When iron vanadium oxide (FeVO$_3$) (R3c) is calculated with r²SCANh, the calculated E$_{gap}$ is 1.60 eV. We ran r2SCAN meta-GGA on intermetallic Tc$_4$Os$_3$Al (Pm) and found that its theoretical density is 14.52 g/cm³, its energy relative to competing phases is 65 meV/atom, its cohesive energy E$_c$ is 6.79 eV/atom and its density of states at the Fermi energy is 0.66 per eV per atom.